Simulation summary

r2SCAN run on lithium europium molybdenum nitride (Li3EuMoN4) (P-43m, cubic) finished: magnetic energy difference ΔE = E_other − EFM (lowest-energy other order) = 18 meV per magnetic atom